Crystal & Case & Method & Remark & Weakest principal silicon-29 hyperfine coupling [MHz] & ²⁹Si A-tensor principal component of second-largest magnitude [MHz] & ²⁹Si HF tensor principal value A_ii (largest in magnitude) [MHz] \\
\hline
Si & Rh at a substitutional site, charge 0, spin 1/2, about C3v symmetry, nucleus: Si with 4 Si at 2.35 to 2.36 Å, 7.79 Å from the atom with the most spin, mean of 3 alike & hybrid DFT (HSE06) & sensitive to the k-mesh; the isotropic part lacks core polarization & -9.80 & -10.1 & -15.4 \\